Calculated properties

| Compound | Symmetry | System | Method | Remark | Result |
|---|---|---|---|---|---|
| 4H-SiC | P63mc | Cl on C's site next to interstitial H, on the quasi-cubic site of C, net spin 0 μB at charge +2 and 1 μB at charge +1 | DFT (r2SCAN) | depends on the cell's size; such barriers missed their lab check, and real ones can be far lower | classical hole-capture energy barrier from the crossing of the configuration-coordinate curves, initial charge +1 0.60 eV; Marcus activation energy for hole capture by the defect in charge state +1 0.78 eV |
| bare MgO(100) surface | - | C atom (bonded to 3 H and Al; one of 2 alike) of intact adsorbed AlMe2(OiPr), coverage = 0.71/nm2 | HSE06 ΔSCF on r²SCAN+rVV10 geometries | not checked against measurements | C 1s core-level shift (CLS) referenced to C coordinated by 3 H and Al in the free Al(CH3)2(OiPr) molecule -1.66 eV |
| amorphous Ga-Zn oxide (Ga:Zn = 1:2) | - | O atom (bonded to 4 Zn; 3.03 Å from the defect) at interstitial H (charge -1; as a hydroxyl; nearest metals Zn at 2.2 Å, Zn at 2.4 Å, Zn at 2.4 Å, Zn at 2.5 Å and Zn at 2.6 Å) | DFT (r2SCAN) | such values missed their lab check; a learned potential made the glass; metals trap two of the electrons, and in HSE06 such forms are almost never as stable as charge +1; includes a lasting rearrangement of the glass; the sign means little, as η is near 1 | ¹⁷O quadrupolar coupling constant C_Q 1.94 MHz; quadrupolar asymmetry 0.98 |
| (0001) face of wurtzite-structure ZnO after hydroxylation, carrying 5.6 OH bridges per nm² | - | C atom (in C2H5; bonded to 2 H and C, and to Zn of the surface) of reacted GaEt3 (split into C4H10Ga (on O) and C2H5 (on Zn)), coverage = 0.92/nm2 | HSE06 ΔSCF on r²SCAN+rVV10 geometries | its lab check passed, but had no case like this; the slab has an unscreened polarization field; the slab's own field lowers the top's lines by roughly 0.2 eV against the substrate's; other products may be lower | C 1s binding energy (referenced to the vacuum level of the adsorbate-free surface, calibrated to one measured line) 286.17 eV |
| elemental silicon | Fd-3m | B substituting for Si at the vacancy-type Frank partial dislocation, Burgers vector 1/3⟨111⟩, line along ⟨110⟩, fault plane (111), core structure: 5/7 ring, with every atom fourfold, one defect per 15.4 Å of line | DFT (r2SCAN) | this method missed its lab check | segregation energy to the dislocation for charge state -1, sign chosen so that positive means attraction 0.74 eV |
| clean Co(0001) | - | surface Co atom (bonded to 9 Co, and to W of the adsorbate; 0.1 Å below the adsorbate-free surface's top heavy atom) beside the adsorbed product of the step WF6 → WF5* + F*, coverage = 1.19/nm2 | RPBE ΔSCF on r²SCAN+rVV10 geometries | its lab check passed, but had no case like this; the product may have lower forms; about the mean of a spin-split line | EB(Co 2p3/2) − EB(substrate Co 2p3/2) 0.30 eV |
| the reactant complex of the gas-phase protolysis Hf(CH3O)3(NH2) + NH3 → Hf(CH3O)2(NH2)2 + CH3OH | - | singlet | r²SCAN-D4//ωB97X-D3(BJ) | not checked against measurements | ΔH(298 K) relative to separated reactants -60.8 kJ/mol |
| m-Hf0.5Zr0.5O2 (110) slab in vacuum (P21/c, 8 cation layers) | - | 38 Å² surface cell with 1 × (3 O replaced with 2 N) on top and the same number on the bottom, alternating planes of Hf and Zr | r²SCAN+rVV10 | not checked against measurements | avg. cation Bader charge, cation layer no. 1 from higher-vacuum-level surface 2.49 e; avg. cation Bader charge, cation layer no. 2 from higher-vacuum-level surface 2.53 e; avg. cation Bader charge, cation layer no. 3 from higher-vacuum-level surface 2.63 e; avg. cation Bader charge, cation layer no. 4 from higher-vacuum-level surface 2.66 e; avg. cation Bader charge, cation layer no. 5 from higher-vacuum-level surface 2.66 e; avg. cation Bader charge, cation layer no. 6 from higher-vacuum-level surface 2.63 e |
| InGaZnO4 quenched into the amorphous state at 3 K ps⁻¹ | - | O atom (bonded to 1 In, 1 Ga and 1 Zn; 3.25 Å from the defect) at an O vacancy (charge +2; the missing O was bonded to 1 In, 1 Ga and 1 Zn; nearest metals In at 2.1 Å, Ga at 2.4 Å, Zn at 2.7 Å, Ga at 3.6 Å and Ga at 3.7 Å) | DFT (r2SCAN) | not checked against measurements; a learned potential made the glass; includes a lasting rearrangement of the glass; without the cell's charged background, about 0.2 eV higher per unit of positive charge; with the core hole its sign may differ | ΔEB(O 1s, initial state) with respect to the pristine-film O average -0.32 eV; initial-state O 1s core-level shift (CLS) from the same atom's binding energy in the pristine structure 0.07 eV |
| 2H-tungsten(IV) sulfide | P63/mmc | Cl substitutional on S next to a Nb substitutional on W (ClS–NbW), 2H polytype, at the measured lattice, charge 0, atom: S with 2 W at 2.40 Å and 1 Nb at 2.44 Å, 2.4 Å from the defect | r²SCAN ΔSCF | such values missed their lab check, which had only other elements | ΔBE(S 2p) vs. defect-free bulk -0.29 eV; S 2p BE shift due to initial-state effects, relative to the perfect lattice -0.29 eV; core-hole screening component of the sulfur 2p XPS chemical shift vs. the defect-free crystal 0.00 eV |
| splitting of surface-bound HCOOH into surface-bound COOH and H on the molybdenum (321) surface already carrying 2.4 cyclopentadienyl ligands per square nanometer | - | simulation cell of 1.67 nm² in the surface plane | r²SCAN+rVV10//rev-vdW-DF2 | the same calculation in rev-vdW-DF2 missed its lab check on clean surfaces' barriers; the layer has a lower arrangement that the search missed; the barrier may be far too high, as the path may not begin at the reactant's lowest pose; any barrier to entering the layer is left out | apparent activation barrier, referenced to the gas-phase reactant -1.28 eV |
| monoclinic gallium sesquioxide | - | Fe substitutional on Ga next to a Zn substitutional on Ga (FeGa–ZnGa), charge -1, spin 5/2, on the Ga site with 4 O at a mean 1.84 Å and the Ga site with 6 O at a mean 2.00 Å, about C1 symmetry, nucleus: Fe with 6 O at 1.88 to 2.17 Å, part of the defect and with the most spin | r²SCAN on HSE06 geometries | transition-metal guests' couplings missed their lab check; the orbital term is left out, and may be large | ⁵⁷Fe Fermi contact coupling -15.8 MHz; anisotropic ⁵⁷Fe hyperfine coupling constant b (A∥ = a + 2b) 0.11 MHz |
| pristine (-111) facet of m-HfO2 | - | P atom (in Cl2P; bonded to 2 Cl, and to O of the surface) of reacted PCl3 (split into Cl2P (on Hf and O) and Cl (on Hf)), coverage = 0.76/nm2 | HSE06 ΔSCF on r²SCAN+rVV10 geometries | its lab check passed, but had no case like this; other products may be lower | P 2p3/2 binding energy (referenced to the vacuum level of the adsorbate-free surface, calibrated to one measured line) 138.88 eV |
| cation-codoped polar orthorhombic HfO2 containing Ba (3.12% of cation sites) and Mo (3.12% of cation sites) | - | zero pressure, single Hf30BaMoO64 SQS realization, uniform (no nucleation or domain walls) switching via Pbcm with through-plane O displacement past the cations | DFT (r2SCAN) | not checked against measurements | activation barrier for ferroelectric switching 159.3 meV per formula unit; end-point energy difference of the switching path (final minus initial) at fixed dopant arrangement 2.7 meV per formula unit; half the switched polarization along c 70.5 μC/cm² |
| clean Ge(100)-p(2×2) with buckled dimers | - | C atom (bonded to 2 H and 2 C; one of 2 alike) of intact adsorbed BuSH, coverage = 0.78/nm2 | r²SCAN+rVV10 | - | length of the shortest carbon–hydrogen bond 1.09 angstrom; longest C–H bond length 1.10 angstrom; d_min(C–C) 1.52 angstrom; longest C–C bond length 1.53 angstrom; height above the topmost non-hydrogen atom of the adsorbate-free surface 2.7 angstrom |
| AlSb (space group F-43m) doped with 2.7×10²⁰ cm⁻³ O occupying 1.56% of the Sb sublattice | - | neutral dopants in periodic images, cell of undoped host at r2SCAN+rVV10, 3m, no SOC | LAK on r²SCAN geometries | not checked against measurements; other states lie between the host-like edges | calculated Eg(doped) − Eg(undoped), taken between host-like band edges 0.032 eV |
| Fe on In's site with added H near the interface of amorphous HfO2 on amorphous In2O3 | - | 3.0 Å into the amorphous In2O3 from interface 1 | HISS | one site in one model; a metastable level in HSE06; not checked against measurements | ε(+2/+1) − E_VBM, a-In2O3 1.29 eV |
| NH2 adsorbed on Rh(111) with an O precoverage of 11.9 nm⁻² | - | simulation cell of 1.01 nm² in the surface plane | rev-vdW-DF2 | this method missed its lab check on clean surfaces | E_f (vs. NH3(g), H2(g)) 0.17 eV; coverage-induced change in adsorption energy from the clean surface (positive if weaker) 0.65 eV |
| 3/4-ML Cl-covered GaN(0001) (ML = one Cl per top Ga) | - | etch step *GaCl + HCl(g) → *GaCl-Cl + H (on 1 N), where Cl is shared with Ga and Ga (HCl splitting its H-Cl bond), four-coordinate gallium site, initial bond distances 1.94, 1.95 and 1.97 Å to nitrogen and 2.17 Å to chlorine, 1.05 nm² cell | r²SCAN+rVV10 | the polar slab has an unscreened field; the saddle covers only a later part of the step | TS Bader partial charge on the reacting N atom -1.59 e; TS Bader partial charge on the reacting Ga atom 1.67 e; TS Bader partial charge on the reacting Cl atom -0.49 e; TS Bader partial charge on the reacting H atom 0.38 e |
| gaseous Te(iPr)Cl | - | name: chloro(isopropyl)tellurium | binary-encounter-Bethe (BEB) theory on G0W0 levels//ωB97X-D3(BJ) | not checked against measurements | electron-impact ionization rate constant (Maxwellian EEDF, Te = 2 eV) 8.9e-16 m³/s; electron-impact ionization rate constant (Maxwellian EEDF, Te = 3 eV) 5.7e-15 m³/s; electron-impact ionization rate constant (Maxwellian EEDF, Te = 5 eV) 3.1e-14 m³/s; electron-impact ionization rate constant (Maxwellian EEDF, Te = 10 eV) 1.4e-13 m³/s |
| low-cristobalite SiO2(101) carrying 4.9 single silanol (≡Si–OH) sites per nm² | - | etch step (*CH2)Si(CH3)3 + HF(g) → *CH3 + SiF(CH3)3(g) (HF breaking the last Si-C back bond), periodic slab with a lateral area of 1.63 nm² | r²SCAN+rVV10 | - | Si-F distance at the transition state (a bond that the reaction forms) 2.57 Å; C-H distance at the transition state (a bond that the reaction forms) 1.14 Å; fluorine–hydrogen separation in the transition state for the bond that breaks 1.71 angstrom; silicon–carbon separation in the transition state for the bond that breaks 2.41 angstrom |
| m-zirconium(IV) oxide | - | As substitutional on Zr (AsZr), N↑ − N↓ equivalent to 1 μB at q = -2 and 0 μB at q = -3 | HSE06 + one-dimensional multiphonon theory | one charge is never the lowest (negative U); the same atoms are lower as another defect; such values missed their lab check badly, and real capture can be far faster | electron trapping cross-section at 300 K, direct multiphonon mechanism, trap charge -2 before capture 2.9e-19 cm²; electron trapping cross-section at 150 K, direct multiphonon mechanism, trap charge -2 before capture 3.8e-21 cm²; electron trapping cross-section at 450 K, direct multiphonon mechanism, trap charge -2 before capture 2.3e-18 cm²; direct multiphonon electron capture coefficient at 300 K for the defect in charge state -2 2e-12 cm³/s; local Arrhenius activation energy of the electron-capture cross-section σn at about 300 K, trap charge -2 before capture 0.14 eV |
| Ta on Hf's site near the interface of monoclinic HfO2(001) on amorphous SiO2 | - | 1.0 Å into the monoclinic HfO2 from interface 2, at a site bonded to 7 O, Fermi level at the VBM of monoclinic HfO2, against bcc Ta and hcp Hf | hybrid DFT (HSE06) | one site in one model; a hybrid's energy for a metal is a doubtful reference; not checked against measurements | defect formation energy E_f for q = +1 -1.45 eV; defect formation energy E_f for q = 0 3.41 eV; defect formation energy E_f for q = -1 9.09 eV |
| ZB ZnO containing 8.33% lithium and 8.33% yttrium (cation basis) | - | zero external stress, random alloy modelled by one Zn40Li4Y4O48 SQS | DFT (LDA) | not checked against measurements | total energy difference with respect to the wurtzite phase 12.7 meV per formula unit |
| Ti(CH3)Cl2* → TiCl2* + CH3* on N/Ti-terminated TiN(100) | - | - | rev-vdW-DF2 | - | length of the breaking Ti-C bond in the transition state 3.65 angstrom; rigid-slab imaginary frequency at the first-order saddle point, given as a positive number 193 1/cm; net Bader charge of the adsorbate at the transition state -0.61 e; zero-point energy contribution to the forward activation barrier -0.02 eV |
| otherwise H-covered Si(001)-2×1 | - | reaction SiHCl3(g) → SiHCl2* + Cl* (dissociative adsorption; SiHCl2 goes to the P atom and Cl to the Si atom) at the two atoms of one dimer (bare Si and bare P), 2.36 nm² cell | transition-state theory on r²SCAN+rVV10 | this method missed its lab check on barriers | log10 of the gas-surface reaction rate in s⁻¹ per free site at a reactant gas pressure of 1 Torr and 400 °C -1.7; log10 of the gas-surface reaction rate in s⁻¹ per free site at a reactant gas pressure of 1 Torr and 600 °C -1.1; log10 of the gas-surface reaction rate in s⁻¹ per free site at a reactant gas pressure of 1 Torr and 800 °C -0.7; log10 of the gas-surface reaction rate in s⁻¹ per free site at a reactant gas pressure of 1 Torr and 1000 °C -0.4; log10 of the surface reaction rate constant in s⁻¹, starting from the adsorbed state, at 400 °C 7.0; log10 of the surface reaction rate constant in s⁻¹, starting from the adsorbed state, at 600 °C 8.0 |
| AlGa3P4 | P-43m | Nb substitutional on Ga (NbGa), alloy with ordered site occupancies | r²SCAN with HSE06 band edges | less sure for a partly filled d or f shell; a charge may not be stable | (+2/+1) defect level above the top of the valence band 0.21 eV; (+2/+1) defect level below the bottom of the conduction band 2.08 eV; (0/−1) defect level above the top of the valence band 2.22 eV; (0/−1) defect level below the bottom of the conduction band 0.07 eV |
| amorphous In-Ga-Zn oxide (In:Ga:Zn = 3:1:2) | - | O atom (bonded to 1 In and 2 Ga; 2.30 Å from the defect) at interstitial H (charge -1; as a hydroxyl; nearest metals Zn at 2.4 Å, Zn at 2.5 Å, Ga at 2.9 Å, Ga at 3.2 Å and In at 3.3 Å) | DFT (r2SCAN) | such values missed their lab check; a learned potential made the glass; it may ionize in a larger cell; metals trap two of the electrons, and in HSE06 such forms are almost never as stable as charge +1; includes a lasting rearrangement of the glass | ¹⁷O quadrupolar coupling constant C_Q 4.48 MHz; quadrupolar asymmetry 0.66 |
| amorphous In-Ga-O with In:Ga = 2:1 | - | O atom (bonded to 2 In and 2 Ga; 3.22 Å from the defect) at an O vacancy (charge 0; the missing O was bonded to 2 In and 2 Ga; nearest metals Ga at 1.6 Å, In at 2.1 Å, Ga at 2.2 Å, In at 2.4 Å and Ga at 3.4 Å) | DFT (r2SCAN) | such values missed their lab check; a learned potential made the glass; the structure isn't a minimum in HSE06; the sign means little, as η is near 1 | ¹⁷O quadrupolar coupling constant C_Q 2.22 MHz; quadrupolar asymmetry 0.93 |
| Al3GaP4 | P-43m | Cl substitutional on P (ClP), alloy with ordered site occupancies | DD-RSH-CAM | this charge state isn't settled | d_min(Cl–Al), q = +1 2.46 angstrom; off-centre displacement of the Cl atom at charge +1 0.18 angstrom; d_min(Cl–Al), q = 0 2.30 angstrom; off-centre displacement of the Cl atom at charge 0 0.94 angstrom |
| an O vacancy with added Cl near the interface of amorphous La2O3 on amorphous SiO2 | - | 0.5 Å into the amorphous La2O3 from interface 1 | hybrid DFT (HSE06) | one site in one model; its depth differs with its charge | net spin magnetic moment in charge state -1 0.00 μ_B; Cl–La bond length, the shortest bond of the Cl atom, in charge state -1 2.909 angstrom; intrinsic atomic orbital (IAO) partial charge of Cl in charge state -1 -0.33 e |
| a-In–Ga–Zn–O with cation ratio In:Ga:Zn = 5:1:6 | - | H atom (of a hydroxyl; nearest O at 0.976 and 1.74 Å; its O has Zn at 1.94 Å (which has 4 O), Zn at 1.95 Å (3 O)) at interstitial H (charge -1; as a hydroxyl; nearest metals Zn at 2.5 Å, Zn at 2.6 Å, Ga at 2.6 Å, Zn at 2.7 Å and Zn at 3.0 Å) | HSE06 on r²SCAN geometries | such values missed their lab check, which had only other elements; a learned potential made the glass; it may ionize in a larger cell; metals trap two of the electrons, and in HSE06 such forms are almost never as stable as charge +1; includes a lasting rearrangement of the glass | ²H C_Q 0.252 MHz; quadrupolar asymmetry 0.03 |